{"formula": "orthorhombic CuGaSeS", "sg": "#24", "case": "electrons", "xc": "r2SCAN with spin–orbit coupling", "Seebeck coefficient α for a doping density of 1e+18/cm³ at 900 K [μV/K]": -384, "Seebeck coefficient α for a doping density of 1e+19/cm³ at 900 K [μV/K]": -204, "Seebeck coefficient α for a doping density of 1e+20/cm³ at 900 K [μV/K]": -80}
{"formula": "NiU2O6", "sg": "P321", "case": "at 300 K", "xc": "r2SCAN+U", "lattice thermal conductivity κL in the a direction [W/(m K)]": 4.9, "lattice contribution to the b-axis thermal conductivity [W/(m K)]": 4.9, "phonon thermal conductivity parallel to c [W/(m K)]": 7.3}